DFT results

Pt5InP [P4/mmm], on the lattice of Pt5AlP / rSCAN / density of states within about 0.2 eV of the Fermi level 0.150 states/eV per atom
ZrVCu [Imma] / SCAN (remark: doubtful: a missing or small moment may come from starting with too little spin, or none) / density of states within about 0.2 eV of the Fermi level 1.463 states/eV per atom
Pd5Ag3 [Cmmm] / DFT (PBEsol) / density of states within about 0.2 eV of the Fermi level 0.832 states/eV per atom
WMoPtNi [Pmmm] / SCAN / density of states within about 0.2 eV of the Fermi level 0.810 states/eV per atom / mean Fermi velocity 3.514 10⁵ m/s
W2CrFe [Fm-3m], on the lattice of Ta2CrFe / DFT (r2SCAN) / density of states within about 0.2 eV of the Fermi level 0.527 states/eV per atom / spin polarisation near the Fermi level 5.07 % / largest spin moment on one atom 2.339 μB
ZrV3B4 [Pmm2] / hybrid DFT (HSE06) / density of states within about 0.2 eV of the Fermi level 0.255 states/eV per atom
CaYIr4 [F-43m] / HISS / density of states within about 0.2 eV of the Fermi level 0.642 states/eV per atom
SbRh3 [Pm-3m], +2.4% biaxial strain in the (001) plane, other dimensions held / hybrid DFT (HSE06) / density of states within about 0.2 eV of the Fermi level 0.259 states/eV per atom / mean Fermi velocity 4.854 10⁵ m/s / energy relative to the unstrained cell 27.07 meV/atom / mean in-plane stress, positive in tension 11.38 GPa
η-Ti3N2, at 10 GPa / DFT (PBEsol) / density of states within about 0.2 eV of the Fermi level 0.494 states/eV per atom
RhIn2 [Fm-3m] / BEEF-vdW / density of states within about 0.2 eV of the Fermi level 0.552 states/eV per atom / mean Fermi velocity 8.022 10⁵ m/s / shear modulus (Hill average) 26.40 GPa / Young's modulus (Hill average) 71.61 GPa / elastic constant C11 117.8 GPa / elastic constant C12 65.66 GPa
Ti2IrSi3 [P4/mmm], on the lattice of Ru2IrSi3 / DFT (r2SCAN) / density of states within about 0.2 eV of the Fermi level 0.840 states/eV per atom / Drude plasma energy (mean over directions) 4.646 eV / Drude plasma energy (in the basal plane) 4.966 eV / Drude plasma energy (along c) 3.930 eV / resistivity times mean free path, ρλ (mean over directions) 9.355 10⁻¹⁶ Ω m² / resistivity times mean free path, ρλ (in the basal plane) 8.069 10⁻¹⁶ Ω m²
Pt2AuAg3 [P4/mmm], at 3 GPa / DFT (r2SCAN) / density of states within about 0.2 eV of the Fermi level 0.378 states/eV per atom